Relaxed structures from a DFT study of these cases:
- a Si dangling bond (backed by three C) with added SH near the interface of nitrided SiO2 on the polar faces of 4H-SiC
- a Si dangling bond (backed by three C) near the interface of nitrided SiO2 on the polar faces of 4H-SiC

They can include metastable forms and reference structures, such as a clean host or a free molecule. Learned potentials proposed many of the starting structures, and made any amorphous part.

A periodic cell (C83H3N13O62SSi122, charge +2), relaxed in r2SCAN:
284
Lattice="11.0972 0 0 -0.4268 11.089 0 -0.4669 -0.38 26.8402" pbc="T T T"
C 7.981 0.707 0.537
C 2.022 2.061 0.705
C 6.333 6.514 0.74
C 3.278 7.282 0.669
C 0.212 7.943 0.664
C 10.126 2.942 0.785
N 5.001 1.381 0.917
C 1.212 5.057 0.856
N 8.373 8.79 0.881
N 5.402 9.573 0.859
N 2.447 10.256 0.936
N 10.539 10.975 0.89
N 7.089 3.611 0.964
N 4.187 4.285 0.968
N 9.244 5.827 1.001
Si 7.101 10.017 1.233
Si 1.572 0.332 1.343
Si 9.722 1.141 1.29
Si 6.677 1.904 1.334
Si 3.75 2.588 1.345
Si 5.026 7.865 1.264
Si 1.992 8.567 1.319
Si 10.044 9.297 1.275
Si 4.136 10.766 1.345
Si 0.759 3.33 1.41
Si 8.773 4.135 1.412
Si 5.835 4.775 1.422
Si 2.939 5.509 1.414
Si 8.048 7.082 1.389
Si -0.162 6.246 1.45
C 1.574 0.381 3.24
C 9.68 1.136 3.201
C 6.705 1.86 3.233
C 3.707 2.594 3.25
C 4.986 7.775 3.183
C 1.99 8.498 3.215
C 10.123 9.239 3.197
C 7.124 10.032 3.173
C 4.138 10.737 3.24
C 0.74 3.336 3.283
C 8.825 4.091 3.287
C 5.849 4.831 3.293
C 2.876 5.566 3.286
C -0.125 6.29 3.306
C 7.972 7.06 3.269
Si 6.694 8.305 3.847
Si 8.83 10.495 3.829
Si 6.27 0.147 3.865
Si 3.28 0.875 3.88
Si 0.293 1.61 3.871
Si 8.4 2.358 3.875
Si 5.418 3.093 3.886
Si 2.446 3.831 3.9
Si 10.54 4.563 3.908
Si 7.55 5.331 3.907
Si 4.576 6.066 3.892
Si 1.584 6.789 3.895
Si 9.684 7.542 3.892
Si 3.705 9.015 3.853
Si 0.714 9.748 3.861
C 8.83 10.482 5.74
C 6.269 0.141 5.771
C 3.284 0.876 5.778
C 0.294 1.61 5.766
C 8.405 2.354 5.772
C 5.425 3.097 5.779
C 2.441 3.837 5.787
C 10.541 4.572 5.791
C 7.55 5.327 5.792
C 4.573 6.067 5.783
C 1.58 6.794 5.789
C 9.68 7.54 5.782
C 6.687 8.286 5.759
C 3.704 9.008 5.763
C 0.72 9.738 5.762
Si 1.577 0.374 6.387
Si 9.686 1.111 6.38
Si 6.702 1.861 6.404
Si 3.723 2.602 6.401
Si 0.732 3.337 6.396
Si 8.829 4.085 6.395
Si 5.847 4.825 6.411
Si 2.871 5.564 6.404
Si -0.134 6.303 6.4
Si 7.972 7.05 6.406
Si 4.989 7.784 6.407
Si 2.002 8.514 6.412
Si 10.111 9.259 6.399
Si 7.123 9.999 6.393
Si 4.137 10.731 6.402
C 1.573 0.372 8.271
C 9.679 1.112 8.261
C 6.694 1.872 8.297
C 3.722 2.611 8.283
C 0.726 3.344 8.279
C 8.816 4.098 8.272
C 5.837 4.83 8.303
C 2.867 5.569 8.286
C -0.146 6.316 8.28
C 7.969 7.053 8.302
C 4.981 7.785 8.301
C 1.994 8.519 8.312
C 10.108 9.268 8.295
C 7.117 10.002 8.29
C 4.129 10.735 8.301
Si -0.125 -0.101 8.93
Si 7.98 0.635 8.924
Si 4.989 1.371 8.934
Si 2.027 2.085 8.884
Si 10.086 2.843 8.859
Si 7.124 3.599 8.931
Si 4.138 4.333 8.945
Si 1.157 5.101 8.886
Si 9.258 5.811 8.931
Si 6.264 6.551 8.941
Si 0.282 8.027 8.947
Si 8.404 8.776 8.934
Si 5.411 9.5 8.94
Si 2.422 10.241 8.95
Si 3.279 7.284 8.951
C 2.032 2.078 10.746
C 10.072 2.85 10.707
C 1.151 5.121 10.747
C -0.124 -0.087 10.835
C 7.974 0.65 10.819
C 4.978 1.379 10.828
C 7.125 3.612 10.826
C 9.256 5.816 10.835
C 6.26 6.557 10.838
C 8.4 8.79 10.827
C 5.399 9.496 10.839
C 4.134 4.341 10.853
C 3.263 7.282 10.857
C 0.262 8.028 10.854
C 2.409 10.241 10.859
Si 0.714 3.351 11.153
Si 9.693 1.162 11.437
Si 6.683 1.888 11.444
Si 8.849 4.079 11.444
Si 7.969 7.064 11.449
Si 7.104 10.018 11.447
Si 1.572 0.408 11.51
Si 3.688 2.615 11.469
Si 5.848 4.836 11.488
Si 2.827 5.554 11.496
Si -0.139 6.291 11.499
Si 4.964 7.765 11.492
Si 1.962 8.51 11.488
Si 10.099 9.293 11.483
Si 4.122 10.743 11.463
C 0.724 3.34 12.876
C 9.713 1.19 13.329
C 6.672 1.903 13.309
C 7.975 7.078 13.322
C 7.1 10.034 13.326
C 4.122 10.729 13.349
C 3.675 2.624 13.373
C 8.891 4.062 13.355
C 5.893 4.845 13.4
C 2.811 5.515 13.428
C -0.142 6.263 13.448
C 4.942 7.738 13.412
C 1.943 8.498 13.366
C 10.093 9.321 13.391
C 1.576 0.426 13.494
Si 0.343 1.854 13.907
Si 8.391 2.375 13.941
Si 2.196 3.749 13.902
Si -0.387 4.394 13.917
Si 7.649 5.341 13.948
Si 3.648 9.006 13.92
Si 8.793 10.577 13.948
Si 6.237 0.179 13.954
Si 3.316 0.903 14.02
Si 5.404 3.142 14.007
Si 9.656 7.594 13.984
Si 6.659 8.295 13.961
Si 4.533 5.971 14.074
Si 1.553 6.748 14.097
Si 0.693 9.756 14.086
C 0.722 3.305 15.201
O 3.44 8.98 15.543
O 3.626 0.98 15.638
O 8.377 2.208 15.577
O 7.978 5.421 15.551
O 8.567 10.777 15.576
N 6.293 0.447 15.685
O 4.525 5.68 15.708
N 9.482 7.762 15.696
N 5.361 3.118 15.758
N 0.703 9.436 15.826
N 1.642 6.814 15.865
S 6.593 8.408 16.09
Si 7.919 0.767 16.215
H 5.249 8.423 16.157
Si 5.041 1.484 16.311
H 0.706 3.276 16.289
Si 2.1 8.46 16.317
Si 9.007 6.279 16.464
O 10.404 5.431 16.667
Si 10.452 8.772 16.724
Si 5.003 4.505 16.759
Si 0.632 6.252 17.188
O 6.134 5.164 17.718
O 0.043 7.682 17.723
O 7.896 0.848 17.79
O 3.909 3.934 17.847
O 8.313 6.639 17.845
O 2.6 8.459 17.827
O 9.725 9.669 17.849
O 4.902 1.525 17.922
O 1.177 5.651 18.607
Si 6.916 6.288 18.58
O 0.323 0.603 18.804
Si 3.997 2.597 18.782
O 6.014 7.621 18.776
O 2.522 1.987 18.998
Si 10.023 10.458 19.232
Si 7.631 0.373 19.31
Si 2.49 8.849 19.385
O 6.064 10.299 19.365
O 2.122 10.421 19.434
Si 1.737 0.727 19.594
O 9.034 -0.21 19.815
Si 5.566 8.799 19.798
O 7.441 5.73 19.99
Si 0.7 6.36 20.035
O 3.971 8.731 19.999
O 10.162 6.189 20.136
O 1.444 7.823 20.09
O 7.413 1.729 20.158
O 4.648 2.823 20.23
O -0.368 9.782 20.563
Si 8.833 5.49 20.789
O 8.967 3.866 20.92
O 1.388 0.858 21.184
O 6.22 8.409 21.212
Si 7.937 2.691 21.369
O 1.227 5.632 21.388
Si 5.145 2.611 21.752
Si 0.208 10.648 21.836
O 6.568 3.367 21.937
O 5.433 1.059 22.151
O 8.599 6.149 22.239
O 7.59 10.406 22.169
O 8.668 1.808 22.518
Si 6.605 9.194 22.552
O 10.527 -0.011 22.798
O 3.999 3.115 22.762
O 1.277 9.887 22.793
Si 8.976 0.298 23.01
Si 1.317 5.771 22.989
O 5.312 9.807 23.295
O 2.372 6.914 23.433
Si 5.274 0.24 23.537
Si 7.743 6.612 23.506
O 7.347 8.165 23.51
O 1.842 4.368 23.565
O 6.409 5.703 23.666
O -0.075 6.132 23.724
O 3.714 0.226 23.878
Si 3.197 3.654 24.042
Si 2.037 10.35 24.153
O 8.615 -0.002 24.581
O 4.598 7.313 24.723
O 6.129 0.889 24.779
O 4.208 4.675 24.795
Si 5.306 5.853 24.822
O 8.648 6.521 24.827
Si 3.001 7.526 24.775
O 2.571 9.052 24.941
O 1.503 0.118 25.127
O 2.658 2.527 25.076
Si 10.143 6.044 25.074
O -0.054 2.149 25.196
O 8.268 2.374 25.341
Si 7.594 0.874 25.494
O 10.006 4.467 25.46
Si 1.425 1.645 25.661
Si 9.738 2.908 25.799
O 2.523 6.695 26.113
O -0.27 7.151 26.108
O 6.143 5.859 26.207
H 0.792 4.679 26.606

A periodic cell (C83H3N13O62SSi122, charge +1, net moment 1 μB), relaxed in r2SCAN:
284
Lattice="11.0972 0 0 -0.4268 11.089 0 -0.4669 -0.38 26.8402" pbc="T T T"
C 7.986 0.703 0.544
C 2.028 2.058 0.711
C 6.342 6.514 0.75
C 3.287 7.286 0.686
C 0.212 7.946 0.678
C 10.132 2.938 0.792
N 5.006 1.378 0.922
C 1.218 5.057 0.862
N 8.376 8.787 0.884
N 5.406 9.568 0.863
N 2.451 10.251 0.94
N 10.544 10.971 0.895
N 7.095 3.607 0.969
N 4.193 4.284 0.971
N 9.251 5.824 1.004
Si 7.105 10.01 1.244
Si 9.729 1.136 1.3
Si 6.682 1.902 1.344
Si 5.029 7.855 1.271
Si 1.995 8.554 1.324
Si 10.047 9.29 1.284
Si 1.577 0.326 1.352
Si 3.757 2.587 1.354
Si 0.765 3.33 1.418
Si 8.778 4.134 1.421
Si 5.842 4.776 1.429
Si 2.946 5.513 1.421
Si 8.051 7.077 1.396
Si 4.14 10.759 1.353
Si -0.157 6.248 1.458
C 1.577 0.379 3.246
C 9.683 1.134 3.209
C 6.709 1.858 3.239
C 4.993 7.773 3.192
C 1.993 8.497 3.224
C 10.126 9.239 3.204
C 7.128 10.03 3.18
C 4.142 10.734 3.245
C 3.712 2.592 3.255
C 0.745 3.334 3.288
C 8.831 4.089 3.293
C 5.855 4.829 3.298
C 2.881 5.564 3.292
C -0.12 6.288 3.313
C 7.979 7.058 3.275
Si 8.836 10.489 3.837
Si 6.275 0.142 3.871
Si 3.285 0.871 3.884
Si 0.298 1.607 3.877
Si 8.405 2.355 3.881
Si 5.424 3.091 3.892
Si 2.452 3.83 3.906
Si 10.546 4.562 3.914
Si 7.556 5.33 3.913
Si 4.582 6.064 3.898
Si 1.589 6.788 3.901
Si 9.689 7.54 3.898
Si 6.698 8.3 3.852
Si 3.709 9.009 3.857
Si 0.72 9.742 3.866
C 8.834 10.481 5.747
C 6.273 0.14 5.776
C 3.287 0.875 5.782
C 0.298 1.609 5.772
C 8.409 2.353 5.778
C 5.429 3.095 5.784
C 2.445 3.836 5.792
C 10.546 4.57 5.797
C 7.555 5.326 5.798
C 4.578 6.065 5.789
C 1.585 6.792 5.794
C 9.685 7.538 5.788
C 6.692 8.284 5.765
C 3.708 9.005 5.768
C 0.724 9.737 5.767
Si 1.58 0.372 6.391
Si 9.689 1.111 6.385
Si 6.705 1.861 6.408
Si 3.726 2.601 6.405
Si 0.735 3.336 6.401
Si 8.832 4.085 6.4
Si 5.85 4.825 6.415
Si 2.874 5.564 6.409
Si -0.13 6.304 6.404
Si 7.976 7.05 6.411
Si 4.993 7.784 6.411
Si 2.006 8.514 6.415
Si 10.115 9.259 6.403
Si 7.127 9.999 6.397
Si 4.14 10.73 6.405
C 1.578 0.37 8.275
C 9.685 1.11 8.267
C 6.7 1.869 8.3
C 3.727 2.609 8.286
C 0.731 3.342 8.284
C 8.821 4.096 8.276
C 5.842 4.827 8.307
C 2.872 5.567 8.29
C -0.14 6.314 8.284
C 7.974 7.05 8.307
C 4.986 7.783 8.306
C 1.999 8.517 8.316
C 10.113 9.265 8.3
C 7.122 10 8.295
C 4.133 10.733 8.304
Si -0.121 -0.102 8.932
Si 7.983 0.634 8.927
Si 4.993 1.371 8.935
Si 2.03 2.083 8.886
Si 10.09 2.842 8.862
Si 7.127 3.598 8.934
Si 4.141 4.332 8.947
Si 1.16 5.1 8.889
Si 9.262 5.81 8.933
Si 6.268 6.551 8.943
Si 0.286 8.026 8.949
Si 8.408 8.775 8.937
Si 5.415 9.5 8.941
Si 3.282 7.283 8.953
Si 2.425 10.24 8.95
C 2.037 2.076 10.748
C 10.078 2.847 10.712
C -0.119 -0.09 10.839
C 7.98 0.647 10.823
C 4.984 1.376 10.831
C 7.13 3.608 10.829
C 1.156 5.117 10.751
C 9.261 5.812 10.839
C 6.265 6.554 10.841
C 8.405 8.787 10.832
C 5.405 9.494 10.842
C 4.139 4.337 10.857
C 3.268 7.279 10.859
C 0.268 8.025 10.857
C 2.414 10.238 10.862
Si 0.722 3.346 11.155
Si 9.699 1.157 11.437
Si 6.69 1.885 11.443
Si 8.856 4.074 11.444
Si 7.976 7.06 11.45
Si 7.111 10.014 11.448
Si 1.579 0.404 11.507
Si 3.694 2.61 11.467
Si 5.855 4.832 11.488
Si 2.834 5.55 11.495
Si -0.132 6.287 11.497
Si 4.971 7.762 11.491
Si 1.969 8.506 11.487
Si 10.106 9.289 11.483
Si 4.129 10.739 11.462
C 0.727 3.338 12.878
C 9.718 1.186 13.331
C 6.676 1.899 13.31
C 7.979 7.074 13.324
C 7.104 10.03 13.329
C 3.679 2.621 13.374
C 8.894 4.059 13.357
C 5.896 4.843 13.403
C 2.816 5.512 13.43
C 4.946 7.736 13.413
C 1.948 8.496 13.369
C 10.097 9.317 13.394
C 4.127 10.726 13.351
C 1.581 0.423 13.496
C -0.138 6.261 13.451
Si 0.349 1.849 13.905
Si 8.397 2.371 13.938
Si 2.203 3.745 13.899
Si -0.382 4.39 13.913
Si 7.655 5.336 13.947
Si 3.655 9.003 13.918
Si 8.799 10.572 13.947
Si 6.244 0.176 13.95
Si 3.322 0.9 14.017
Si 5.411 3.138 14.002
Si 9.662 7.589 13.982
Si 6.666 8.291 13.959
Si 4.539 5.968 14.071
Si 1.559 6.744 14.093
Si 0.698 9.754 14.082
C 0.728 3.302 15.201
O 3.445 8.978 15.545
O 3.631 0.977 15.639
O 8.381 2.204 15.577
O 7.986 5.413 15.553
O 8.573 10.772 15.578
N 6.296 0.442 15.686
O 4.525 5.677 15.709
N 9.49 7.755 15.697
N 5.364 3.115 15.758
N 0.707 9.435 15.828
N 1.646 6.812 15.867
S 6.598 8.387 16.09
Si 7.922 0.762 16.21
H 5.255 8.43 16.153
Si 5.048 1.48 16.306
H 0.712 3.273 16.289
Si 2.104 8.459 16.312
Si 9.013 6.274 16.462
O 10.409 5.427 16.677
Si 10.457 8.767 16.722
Si 5.006 4.5 16.752
Si 0.638 6.252 17.188
O 6.135 5.159 17.718
O 0.047 7.68 17.728
O 7.903 0.844 17.788
O 3.914 3.932 17.849
O 8.321 6.632 17.847
O 2.602 8.462 17.826
O 4.907 1.52 17.921
O 9.73 9.664 17.852
O 1.183 5.651 18.611
Si 6.921 6.283 18.574
O 0.328 0.599 18.804
Si 4.004 2.592 18.778
O 6.019 7.615 18.782
O 2.527 1.985 18.999
Si 10.027 10.454 19.231
Si 7.637 0.37 19.305
Si 2.493 8.847 19.383
O 6.071 10.295 19.368
O 2.127 10.42 19.441
Si 1.742 0.726 19.595
O 9.04 -0.21 19.815
Si 5.571 8.795 19.799
O 7.444 5.722 19.987
Si 0.702 6.36 20.037
O 3.975 8.728 19.997
O 10.164 6.186 20.137
O 1.448 7.823 20.093
O 7.417 1.725 20.155
O 4.652 2.813 20.23
O -0.364 9.783 20.566
Si 8.834 5.486 20.788
O 8.97 3.861 20.92
O 1.388 0.86 21.184
O 6.219 8.407 21.216
Si 7.939 2.686 21.368
O 1.225 5.635 21.392
Si 5.147 2.607 21.754
Si 0.211 10.649 21.839
O 6.57 3.365 21.933
O 5.443 1.057 22.155
O 8.596 6.145 22.237
O 7.599 10.397 22.17
O 8.667 1.802 22.516
Si 6.61 9.189 22.556
O 10.529 -0.01 22.8
O 4 3.109 22.76
O 1.282 9.89 22.794
Si 8.977 0.293 23.015
Si 1.314 5.771 22.996
O 5.32 9.807 23.299
O 2.366 6.914 23.44
Si 5.282 0.239 23.544
Si 7.743 6.602 23.509
O 7.352 8.157 23.51
O 1.844 4.365 23.559
O 6.408 5.697 23.666
O -0.08 6.123 23.728
O 3.72 0.226 23.874
Si 3.198 3.651 24.043
Si 2.044 10.348 24.156
O 8.613 -0.009 24.583
O 4.601 7.31 24.706
O 6.135 0.887 24.784
O 4.211 4.67 24.789
Si 5.307 5.852 24.826
O 8.647 6.508 24.827
Si 3.004 7.519 24.785
O 2.583 9.052 24.936
O 1.51 0.117 25.126
O 2.658 2.524 25.073
Si 10.144 6.04 25.087
O -0.05 2.142 25.201
O 8.276 2.365 25.343
Si 7.599 0.868 25.507
O 10.009 4.459 25.461
Si 1.429 1.642 25.671
Si 9.743 2.903 25.81
O 2.53 6.695 26.116
O -0.273 7.142 26.114
O 6.143 5.855 26.207
H 0.798 4.681 26.612

A periodic cell (C83H3N13O62SSi122), relaxed in r2SCAN:
284
Lattice="11.0972 0 0 -0.4268 11.089 0 -0.4669 -0.38 26.8402" pbc="T T T"
C 7.985 0.704 0.548
C 2.027 2.058 0.714
C 3.287 7.289 0.694
C 0.21 7.948 0.684
C 10.131 2.939 0.797
C 6.342 6.516 0.754
N 5.005 1.378 0.924
C 1.216 5.059 0.865
N 8.374 8.787 0.886
N 5.405 9.568 0.865
N 2.449 10.25 0.941
N 10.543 10.972 0.897
N 7.094 3.608 0.97
N 4.193 4.285 0.972
N 9.251 5.824 1.004
Si 9.729 1.136 1.309
Si 5.027 7.854 1.279
Si 1.994 8.552 1.331
Si 10.046 9.289 1.293
Si 7.103 10.009 1.253
Si 1.576 0.325 1.36
Si 6.68 1.904 1.352
Si 3.757 2.589 1.362
Si 0.765 3.332 1.425
Si 8.777 4.136 1.429
Si 5.842 4.778 1.434
Si 2.945 5.516 1.426
Si 8.049 7.077 1.402
Si 4.138 10.759 1.361
Si -0.158 6.25 1.464
C 1.576 0.38 3.249
C 9.682 1.135 3.213
C 6.708 1.859 3.242
C 4.992 7.775 3.196
C 1.99 8.499 3.228
C 10.124 9.24 3.208
C 7.127 10.03 3.184
C 4.14 10.735 3.248
C 3.711 2.593 3.258
C 0.744 3.335 3.292
C 8.829 4.089 3.296
C 5.854 4.83 3.3
C 2.881 5.566 3.294
C -0.121 6.289 3.315
C 7.978 7.059 3.277
Si 8.835 10.488 3.844
Si 6.274 0.142 3.876
Si 3.285 0.871 3.89
Si 0.298 1.606 3.884
Si 8.405 2.355 3.888
Si 5.424 3.092 3.897
Si 2.451 3.83 3.911
Si 10.545 4.563 3.92
Si 7.555 5.33 3.919
Si 4.582 6.065 3.903
Si 1.589 6.788 3.906
Si 9.688 7.54 3.903
Si 6.697 8.299 3.858
Si 3.708 9.008 3.862
Si 0.719 9.74 3.871
C 6.272 0.14 5.779
C 3.286 0.876 5.785
C 0.296 1.61 5.775
C 8.408 2.354 5.781
C 5.428 3.096 5.786
C 2.444 3.837 5.795
C 10.545 4.572 5.799
C 7.554 5.327 5.8
C 4.576 6.066 5.791
C 1.584 6.793 5.796
C 9.684 7.54 5.79
C 6.691 8.285 5.767
C 3.707 9.006 5.77
C 0.723 9.739 5.77
C 8.832 10.482 5.751
Si 1.577 0.373 6.395
Si 9.686 1.113 6.39
Si 6.703 1.863 6.412
Si 3.723 2.603 6.408
Si 0.732 3.338 6.405
Si 8.829 4.087 6.404
Si 5.848 4.827 6.418
Si 2.872 5.566 6.412
Si -0.132 6.307 6.407
Si 7.975 7.053 6.414
Si 4.99 7.787 6.413
Si 2.003 8.516 6.417
Si 10.113 9.261 6.407
Si 7.125 10.001 6.402
Si 4.137 10.732 6.408
C 1.578 0.369 8.277
C 9.685 1.109 8.27
C 6.701 1.867 8.302
C 3.727 2.608 8.288
C 0.731 3.341 8.286
C 8.822 4.094 8.277
C 5.842 4.826 8.307
C 2.872 5.566 8.291
C -0.139 6.313 8.285
C 7.975 7.05 8.308
C 4.987 7.782 8.307
C 1.999 8.516 8.316
C 10.113 9.265 8.302
C 7.122 9.999 8.298
C 4.134 10.732 8.306
Si -0.123 -0.101 8.932
Si 7.981 0.635 8.929
Si 4.992 1.372 8.936
Si 2.029 2.084 8.886
Si 10.088 2.843 8.864
Si 7.125 3.598 8.933
Si 4.139 4.332 8.946
Si 1.157 5.1 8.888
Si 9.261 5.811 8.931
Si 6.267 6.551 8.942
Si 0.285 8.027 8.948
Si 8.406 8.777 8.938
Si 5.414 9.501 8.942
Si 3.28 7.284 8.95
Si 2.424 10.24 8.95
C 2.038 2.074 10.748
C 10.08 2.842 10.713
C 1.156 5.112 10.75
C -0.117 -0.092 10.841
C 7.982 0.642 10.826
C 4.987 1.374 10.832
C 7.131 3.605 10.828
C 9.262 5.81 10.837
C 6.267 6.552 10.84
C 8.406 8.785 10.834
C 5.407 9.491 10.843
C 4.14 4.335 10.856
C 3.267 7.277 10.856
C 0.269 8.024 10.858
C 2.417 10.236 10.863
Si 0.725 3.34 11.152
Si 9.702 1.152 11.435
Si 6.694 1.882 11.441
Si 8.858 4.07 11.436
Si 7.98 7.056 11.445
Si 7.114 10.01 11.449
Si 1.583 0.4 11.503
Si 3.698 2.606 11.463
Si 5.859 4.829 11.482
Si 2.835 5.547 11.488
Si -0.129 6.283 11.49
Si 4.971 7.757 11.485
Si 1.973 8.502 11.485
Si 10.109 9.285 11.48
Si 4.134 10.735 11.461
C 0.728 3.334 12.877
C 9.719 1.181 13.335
C 6.679 1.895 13.31
C 7.982 7.071 13.321
C 7.106 10.023 13.336
C 3.681 2.618 13.373
C 8.895 4.058 13.351
C 5.898 4.84 13.401
C 2.813 5.51 13.425
C -0.136 6.26 13.448
C 4.944 7.727 13.402
C 1.952 8.494 13.368
C 10.099 9.316 13.397
C 4.131 10.724 13.352
C 1.584 0.422 13.498
Si 0.352 1.845 13.902
Si 8.401 2.371 13.929
Si 2.205 3.742 13.892
Si -0.381 4.388 13.903
Si 7.659 5.334 13.939
Si 3.665 8.999 13.923
Si 8.798 10.568 13.945
Si 6.248 0.173 13.951
Si 3.327 0.896 14.013
Si 5.415 3.136 13.995
Si 9.667 7.585 13.971
Si 6.665 8.285 13.952
Si 4.537 5.965 14.058
Si 1.562 6.743 14.086
Si 0.704 9.751 14.078
C 0.73 3.302 15.198
O 7.996 5.407 15.549
O 3.438 8.989 15.541
O 3.63 0.98 15.639
O 8.394 2.214 15.574
O 8.55 10.764 15.585
N 6.3 0.455 15.688
O 4.506 5.667 15.699
N 9.513 7.749 15.692
N 5.363 3.116 15.757
N 0.713 9.438 15.831
N 1.642 6.813 15.868
S 6.309 8.313 16.038
Si 7.916 0.782 16.202
Si 5.049 1.481 16.3
H 0.714 3.276 16.286
Si 2.116 8.461 16.304
H 7.489 8.834 16.397
Si 9.017 6.276 16.451
Si 4.998 4.501 16.74
O 10.406 5.425 16.701
Si -0.623 8.76 16.716
Si 0.641 6.254 17.187
O 6.125 5.163 17.712
O 0.048 7.679 17.74
O 7.908 0.853 17.785
O 3.912 3.934 17.849
O 8.301 6.671 17.817
O 2.589 8.464 17.828
O 9.72 9.65 17.845
O 4.908 1.522 17.92
O 1.19 5.654 18.614
Si 6.918 6.288 18.555
O 0.336 0.584 18.786
Si 4.004 2.593 18.771
O 6.039 7.624 18.8
O 2.526 1.986 18.999
Si 10.027 10.448 19.219
Si 7.641 0.381 19.3
Si 2.496 8.849 19.381
O 6.079 10.302 19.373
O 2.134 10.422 19.458
Si 1.742 0.724 19.588
O 9.046 -0.2 19.808
Si 5.573 8.803 19.801
O 7.457 5.707 19.956
Si 0.707 6.364 20.034
O 3.978 8.732 19.995
O 10.167 6.191 20.135
O 1.454 7.826 20.102
O 7.423 1.734 20.156
O 4.648 2.811 20.23
O -0.369 9.782 20.561
Si 8.835 5.491 20.779
O 8.976 3.868 20.933
O 1.369 0.869 21.173
O 6.209 8.417 21.226
Si 7.94 2.693 21.371
O 1.222 5.637 21.393
Si 5.145 2.61 21.752
Si 0.204 10.653 21.832
O 6.568 3.37 21.931
O 5.447 1.062 22.159
O 8.58 6.163 22.219
O 7.597 10.402 22.167
O 8.664 1.806 22.52
Si 6.608 9.197 22.563
O 10.523 -0.011 22.797
O 3.998 3.11 22.76
O 1.281 9.903 22.787
Si 8.972 0.297 23.018
Si 1.308 5.773 22.997
O 5.323 9.817 23.312
O 2.356 6.918 23.442
Si 7.738 6.608 23.504
O 7.352 8.165 23.514
Si 5.282 0.249 23.551
O 1.843 4.366 23.557
O 6.402 5.704 23.662
O -0.088 6.119 23.727
O 3.718 0.234 23.869
Si 3.196 3.654 24.044
Si 2.042 10.356 24.152
O 8.604 -0.008 24.582
O 4.596 7.314 24.693
O 6.133 0.899 24.789
O 4.21 4.674 24.785
Si 5.304 5.859 24.828
O 8.644 6.502 24.817
Si 2.999 7.523 24.788
O 2.583 9.059 24.926
O 1.508 0.123 25.122
O 2.656 2.526 25.073
Si 10.141 6.04 25.092
O -0.05 2.145 25.204
O 8.279 2.364 25.344
Si 7.597 0.869 25.518
O 10.005 4.458 25.461
Si 1.428 1.645 25.679
Si 9.743 2.903 25.819
O 2.53 6.702 26.117
O -0.28 7.143 26.114
O 6.138 5.864 26.206
H 0.797 4.683 26.615
